LAK on r2SCAN geometries gives an In atom (bonded to 4 O; to 5 O without the defect; 2.36 Å from the defect) at an O vacancy holding one H (charge -1; as H on metal; the missing O was bonded to 2 In and 2 Ga; nearest metals Ga at 2.1 Å, In at 2.4 Å, Ga at 2.4 Å, In at 2.8 Å and In at 3.2 Å) in amorphous InGaZnO4 (cooled at 270 K/ps) (remark: such values missed their lab check, which had only other elements; a learned potential made the glass; it may ionize in a larger cell; metals trap two of the electrons, and in HSE06 such forms are almost never as stable as charge +1; includes a lasting rearrangement of the glass) a C_Q(¹¹⁵In) of 331 MHz.